Simulation summary

When orthorhombic CdS2 (space group Pnnm, #58) is calculated with r2SCAN, the hydrogenic donor ionization energy E_D is 56.7 meV, the hydrogenic donor radius is 9.8 angstrom and the effective static dielectric constant seen by a point charge is 12.8. When Zn4B6O13 (space group I-43m) is calculated with r2SCAN, the hydrogenic donor ionization energy E_D is 222.72 meV, the hydrogenic donor radius is 4.6 angstrom and the effective static dielectric constant seen by a point charge is 7.3. We ran r2SCAN+rVV10 on Hg2Zn2Se3S (space group Pc) and found that its hydrogenic donor ionization energy E_D is 4.9 meV, its hydrogenic donor radius is 104.0 angstrom and its effective static dielectric constant seen by a point charge is 14.1. We ran r2SCAN on tetragonal LiCu4Ga15As10S10 (space group P-4, #81) and found that its hydrogenic donor ionization energy E_D is 9.4 meV, its hydrogenic donor radius is 63.3 angstrom and its effective static dielectric constant seen by a point charge is 12.1.